PBEsol ΔSCF on r²SCAN+rVV10 geometries gives a surface Ru atom (bonded to H and 9 Ru; 1.2 Å below the adsorbate-free surface's top heavy atom) beside intact adsorbed 2,2,6,6-tetramethyl-3,5-heptanedione (enol) on (2×2)-O_hcp/Ru(0001) at θ_O = 0.25 (adsorbed at an areal density of 0.57/nm²) (remark: its lab check passed, but had no case like this) a Ru 3d5/2 BE (vs. E$_F$, one-point calibration to experiment) of 279.57 eV and a XPS chemical shift of Ru 3d5/2 from the substrate component of -0.42 eV.